{"compound": "amorphous InGaZnO4", "system": "O atom (bonded to 1 In, 1 Ga and 2 Zn; 3.55 Å from the defect) at an O vacancy holding one H (charge +1; as H on metal; the missing O was bonded to 1 In and 3 Ga; nearest metals Ga at 2.0 Å, Ga at 2.3 Å, Ga at 2.4 Å, In at 2.5 Å and Ga at 3.7 Å)", "method": "r²SCAN", "remark": "such values missed their lab check; a learned potential made the glass", "C_Q (e²qQ/h) of ¹⁷O [MHz]": 3.71, "EFG tensor asymmetry": 0.40}